[DFT (r2SCAN)] Na4BaCu3F12 (space group Im-3): energy separation to the next valence band of the same spin = 0.00 eV, absolute energy difference between the majority- and minority-spin VBMs = 0.03 eV
[r2SCAN+rVV10] Rb₃Ca₂UTe₆ (rubidium calcium uranium telluride) (space group C2/m, No. 12): energy separation to the next valence band of the same spin = 0.00 eV
[r2SCAN+U] KFeP2O7 (space group P21/c): energy separation to the next valence band of the same spin = 0.07 eV
[DFT (r2SCAN)] Sr₂ZnRhO₆ (strontium zinc rhodium oxide) (space group R-3, No. 148): energy separation to the next valence band of the same spin = 0.09 eV
[DFT (r2SCAN)] CsMnRu₂O₈ (cesium manganese ruthenium oxide) (space group P-1, No. 2): energy separation to the next valence band of the same spin = 0.10 eV
[DFT (r2SCAN)] MnSc₂HfS₆ (manganese scandium hafnium sulfide) (space group R3, No. 146): energy separation to the next valence band of the same spin = 0.00 eV
[r2SCAN+U] FeRuO₄ (iron ruthenium oxide) (space group I4₁md, No. 109): energy separation to the next valence band of the same spin = 0.31 eV
[DFT (r2SCAN)] GdBiO₄ (gadolinium bismuth oxide) (space group P2₁/c, No. 14): energy separation to the next valence band of the same spin = 0.00 eV